DFT results

* GaAlN2 (space group P4/mmm), -3% uniaxial strain along [100]: GGA-PBEsol (remark: without LO-TO splitting) highest zone-center phonon 624 cm-1